r2SCAN+rVV10 run on YPuNBr3 in C2/m finished: electron effective mass = 2.50 m_e
r2SCAN+rVV10 run on SrSnSe2 in P21/c finished: electron effective mass = 0.29 m_e